Computed values

Formula  Space group  Theory  Frequency of the lowest Γ-point optical mode (negative values denote imaginary frequencies) [1/cm]
WMoS3Se  P3m1  rev-vdW-DF2  27.97